{"formula": "TaNbCo4Ga2", "sg": "P4/mmm", "xc": "WC", "density of states within about 0.4 eV of the Fermi level [states/eV per atom]": 0.497, "spin polarisation near the Fermi level [%]": 6.60, "largest spin moment on one atom [μB]": 0.968, "magnetocrystalline anisotropy (positive for an easy axis) [meV/atom]": 0.015, "magnetocrystalline anisotropy per volume (positive for an easy axis) [MJ/m³]": 0.194, "orbital moment of the most magnetic element [μB]": 0.049}
{"formula": "Ge6TaV2", "sg": "C222", "case": "point defect Mo_V, 1 in 8", "xc": "HSE", "density of states within about 0.4 eV of the Fermi level [states/eV per atom]": 0.312}
{"formula": "Hf2Zr3C2N3", "sg": "R3m", "case": "P substituting for C (next to 3 Hf and 3 Zr), 1 in 8", "xc": "mBEEF", "density of states within about 0.4 eV of the Fermi level [states/eV per atom]": 0.243}
{"formula": "tungsten diarsenide", "sg": "C2/m", "case": "point defect Hf_W, 1 in 12", "xc": "r2SCAN+D3(BJ)", "density of states within about 0.4 eV of the Fermi level [states/eV per atom]": 0.372}
{"formula": "Al4CuRu", "sg": "I4/mmm", "case": "point defect V_Al^0, 24-atom cell", "xc": "r2SCAN+rVV10", "density of states within about 0.4 eV of the Fermi level [states/eV per atom]": 0.407}
{"formula": "As2TiZr", "sg": "R3m", "xc": "vdW-DF-cx", "density of states within about 0.4 eV of the Fermi level [states/eV per atom]": 0.411}
{"formula": "CNTa2", "sg": "P-6m2", "case": "point defect O_N (site 2 of 2), 25% O", "xc": "r2SCAN-L", "density of states within about 0.4 eV of the Fermi level [states/eV per atom]": 0.404}
{"formula": "Nb2Se8TaW", "sg": "Pmm2", "case": "point defect O_i^0, 24-atom cell", "xc": "vdW-DF-cx", "remark": "doubtful: the cells may differ in a second way, such as a distortion that only some of them made, so their differences needn't come from the stated change", "density of states within about 0.4 eV of the Fermi level [states/eV per atom]": 0.444}
{"formula": "Ag3Au7", "sg": "P-1", "case": "point defect Ag_Au^0 (site 1 of 4), 30-atom cell", "xc": "optB88-vdW", "density of states within about 0.4 eV of the Fermi level [states/eV per atom]": 0.253}
{"formula": "LaRu4Y", "sg": "F-43m", "xc": "rev-vdW-DF2", "density of states within about 0.4 eV of the Fermi level [states/eV per atom]": 1.388}
{"formula": "CoPdV6", "sg": "Pm-3", "xc": "r²SCAN", "density of states within about 0.4 eV of the Fermi level [states/eV per atom]": 1.196, "energy of mixing from V3Co and V3Pd in the Pm-3n structure [meV/atom]": 17.16}
{"formula": "1T'-tantalum ditelluride", "sg": "C2/m", "case": "point defect As_Te (site 2 of 3), 1 in 18", "xc": "r2SCAN+D3(BJ)", "remark": "doubtful: the cells may differ in a second way, such as a distortion that only some of them made, so their differences needn't come from the stated change", "density of states within about 0.4 eV of the Fermi level [states/eV per atom]": 0.371}
{"formula": "BaO6Ru2", "sg": "Pbam", "xc": "HSE", "density of states within about 0.4 eV of the Fermi level [states/eV per atom]": 0.485}
{"formula": "MgPd4Y3", "sg": "P4/mmm", "case": "point defect Y_Mg^0, 32-atom cell", "xc": "r²SCAN", "density of states within about 0.4 eV of the Fermi level [states/eV per atom]": 0.504}
{"formula": "V2W", "sg": "Fd-3m", "case": "neutral antisite vanadium on the W sublattice, 24-atom cell", "xc": "GGA-PBEsol", "density of states within about 0.4 eV of the Fermi level [states/eV per atom]": 0.600}
{"formula": "Au3Bi5Sb", "sg": "P31m", "case": "neutral B interstitial, 27-atom cell", "xc": "r²SCAN", "density of states within about 0.4 eV of the Fermi level [states/eV per atom]": 0.448}
{"formula": "Cu8GaGeSi", "sg": "Imm2", "xc": "GGA-PBEsol", "density of states within about 0.4 eV of the Fermi level [states/eV per atom]": 0.270, "energy of mixing from Cu8GaGe2 and Cu8GaSi2 in the Immm structure [meV/atom]": -0.034}
{"formula": "FeIr4P3Y2", "sg": "C222", "case": "point defect Co_Ir (site 2 of 3), 1 in 12", "xc": "r²SCAN", "density of states within about 0.4 eV of the Fermi level [states/eV per atom]": 0.339, "spin polarisation near the Fermi level [%]": 3.83, "net spin moment of the cell [μB]": 8.26, "largest spin moment on one atom [μB]": 2.763}
{"formula": "AlGa3N3P", "sg": "P3m1", "case": "point defect Al_Ga^0 (site 2 of 6), 48-atom cell", "xc": "mBEEF", "density of states within about 0.4 eV of the Fermi level [states/eV per atom]": 0.039}
{"formula": "Ag4Zn3", "sg": "P6/mmm", "xc": "r²SCAN", "remark": "doubtful: the cell's symmetry or starting geometry may have kept it from a lower structure", "density of states within about 0.4 eV of the Fermi level [states/eV per atom]": 0.316}
{"formula": "CoGeTi", "sg": "Pnma", "xc": "BEEF-vdW", "density of states within about 0.4 eV of the Fermi level [states/eV per atom]": 0.770}
{"formula": "In5NiRh4", "sg": "P4/mmm", "case": "point defect Pb_In (site 1 of 3), 1 in 20", "xc": "SOGGA11", "density of states within about 0.4 eV of the Fermi level [states/eV per atom]": 0.460}
{"formula": "C3Ge7Sn2", "sg": "Cm", "xc": "LDA", "density of states within about 0.4 eV of the Fermi level [states/eV per atom]": 0.069}
{"formula": "La2Ni2O5", "sg": "C2/c", "xc": "GGA-PBEsol", "remark": "doubtful: the moment doesn't fit the electron count, so bands are partly filled on this k-mesh", "density of states within about 0.4 eV of the Fermi level [states/eV per atom]": 0.249, "spin polarisation near the Fermi level [%]": -39.96, "largest spin moment on one atom [μB]": 0.989}